1. Cs2VCl3F (Immm): r²SCAN+U+rVV10 conduction-band effective mass 1.50 m0
2. SnBaB12 (Fm-3m): r2SCAN principal EFG component Vzz at the Ba site 0.00 ×10²¹ V/m², principal EFG component Vzz at the Sn site 0.00 ×10²¹ V/m², principal EFG component Vzz at the B site -1.13 ×10²¹ V/m², (Vxx − Vyy)/Vzz at the B site 0.10, magnitude of the B quadrupole coupling constant 1.11 MHz, highest-frequency B NQR line 0.554 MHz
3. Bi4Rh5Sr2 (Fmmm): r2SCAN Fermi-level DOS projected onto Sr 4d orbitals (per eV per Sr atom) 0.26, Fermi-level DOS projected onto Rh 4d orbitals (per eV per Rh atom) 0.58, Fermi-level DOS projected onto Bi 6s orbitals (per eV per Bi atom) 0.032, Fermi-level DOS projected onto Bi 6p orbitals (per eV per Bi atom) 0.39
4. SnCrNa2Br6 (P1): r²SCAN+U+rVV10 shifted to the HSE06 gap calculated onset–gap separation (E_onset − E_gap) 0.08 eV, E_onset (direct absorption, α = 10/μm) 3.39 eV, α_direct at λ = 589 nm 0.00 per μm, ideal solar cell efficiency η (thickness L = 0.5 μm, direct absorption) 9.1 %
5. ordered Ga1.5Al0.5O3 (R-3): r2SCAN conduction-band effective mass parallel to the ab plane 0.30 m0, me*[001] 0.31 m0
6. BaAgP (Cmcm): r²SCAN+rVV10 electron density-of-states effective mass 0.26 m0, 300 K effective density of conduction-band states NC 3.3e+18 per cm³, spacing of the two lowest CBs 1.22 eV, mh 0.22 m0, mh* (DOS) 0.32 m0, hole effective density of states (Nv) at room temperature 4.6e+18 per cm³
7. Sc2Zr3C4 (C2/m): r2SCAN per-atom electron population of the occupied Sc(3d) states 1.7, per-atom electron population of the occupied Zr(4d) states 2.8, per-atom electron population of the occupied C(2p) states 3.4, carbon 2p band centre (filled states only, Fermi level at zero) -2.29 eV
8. SnSrO3 (Imma): GW (G0W0 from r²SCAN) calculated E_gap 4.1 eV; vs measured: SnSrO3 (perovskite, Pnma): optical gap 4.06 eV
9. Ta2TiIn2Se6 (C2/m): r²SCAN+rVV10 Re εr at 633 nm wavelength 4.0, imaginary part of the dielectric function at 633 nm 11
10. UKCs2Cl6 (Fm-3m): r²SCAN+U conduction-band effective mass 0.46 m0
11. ScMgNaCl6 (P-31c): r²SCAN+rVV10 principal EFG component Vzz at the Na site -0.089 ×10²¹ V/m², (Vxx − Vyy)/Vzz at the Na site 0.00, magnitude of the Na quadrupole coupling constant 0.223 MHz, highest-frequency Na NQR line 0.111 MHz, principal EFG component Vzz at the Mg site 0.045 ×10²¹ V/m², (Vxx − Vyy)/Vzz at the Mg site 0.00
12. Ca3SnN (Pm-3m): r2SCAN Fermi-level DOS projected onto Ca 3d orbitals (per eV per Ca atom) 0.35, Fermi-level DOS projected onto Sn 5s orbitals (per eV per Sn atom) 0.007, Fermi-level DOS projected onto Sn 5p orbitals (per eV per Sn atom) 1.62, Fermi-level DOS projected onto N 2p orbitals (per eV per N atom) 0.28